Simulation summary

Within r2SCAN+U, monoclinic La4Co3O10 (P21/c) is found to have a La 5d PDOS per atom integrated over occupied states of 1.2, an occupied La 5d band center relative to the Fermi level of -3.71 eV, a La 4f PDOS per atom integrated over occupied states of 0.2, an occupied La 4f band center relative to the Fermi level of -2.80 eV, a Co 3d PDOS per atom integrated over occupied states of 7.1 and an occupied Co 3d band center relative to the Fermi level of -3.51 eV.
Within DFT-r2SCAN, NaZrS2 (R-3m) is found to have a V_zz at the Na nucleus of -0.35 ×10²¹ V/m², a quadrupole asymmetry parameter for sodium of 0.00, a magnitude of the Na quadrupole coupling constant of 0.872 MHz, a highest zero-field quadrupole resonance frequency of the Na nuclei of 0.436 MHz, a V_zz at the Zr nucleus of -2.22 ×10²¹ V/m² and a quadrupole asymmetry parameter for zirconium of 0.00.
rhombohedral barium hexafluorotitanate (BaTiF6) (R-3m) was studied in DFT-HSE06, where its calculated electronic band gap equals 6.71 eV.
Mg8Pd2In (C2/m) was studied in DFT-r2SCAN, where its ħω_p (intraband, unscreened) equals 5.19 eV, its smallest principal Drude plasma energy ħω_p equals 4.22 eV, its lowest bulk plasmon energy equals 11.71 eV, its negative of the ratio of the real to the imaginary part of the permittivity at 633 nm equals 1.1, its solar absorptivity of the opaque material equals 23 % and its daylight transmittance of a 10 nm film equals 21 %.
tetragonal La2Ni3IrSi4 (P-4m2) was studied in DFT-r2SCAN, where its NN Ni–Si separation equals 2.35 Å, its NN Ir–Si separation equals 2.40 Å and its NN La–Ni separation equals 3.12 Å.
Within DFT-r2SCAN, Sc4IrCu2Al (R-3m) is found to have a formation energy from the elements of -0.57 eV atom⁻¹.
monoclinic Zr2AsSe6 (C2/m) was studied in r2SCAN+rVV10, where its average interband contribution to Im(ε) in the 800–2500 nm range equals 6.3.
Within DFT-r2SCAN, cubic HfPd3 (Pm-3m) is found to have a shear modulus G of 91.0 GPa, a tensile modulus of 236 GPa, a Poisson ratio of 0.30, a ρ_calc of 13.1 g/cm^3, a bulk modulus −V(∂P/∂V) of 197 GPa and a universal anisotropy factor A_U of 0.20.
Within DFT-r2SCAN, orthorhombic HfTa2Rh5 (Pbam) is found to have a plasma energy ħω_p of 2.60 eV, an RMS Fermi velocity of 2.24 ×10⁵ m/s, a ρλ of 18.5 ×10⁻¹⁶ Ω m², a lowest plasma frequency ω_p of 2.18 eV, a maximum plasma energy ħω_p of 3.07 eV and a ρλ product along the best axis of 13.2 ×10⁻¹⁶ Ω m².
monoclinic La2Pd6Ge (C2/m) was studied in DFT-r2SCAN, where its average net Bader charge per La atom equals 1.56 e, its average net Bader charge per Pd atom equals -0.54 e and its average net Bader charge per Ge atom equals 0.13 e.
SrYSi3 (Cmcm) was studied in DFT-r2SCAN, where its average volume per atom equals 22.1 A^3/atom.
HfNb3V8 (P3m1) was studied in DFT-r2SCAN, where its shear modulus G equals 23.9 GPa, its tensile modulus equals 68.9 GPa, its Poisson ratio equals 0.44, its ρ_calc equals 7.82 g/cm^3, its bulk modulus −V(∂P/∂V) equals 184 GPa and its universal anisotropy factor A_U equals 0.28.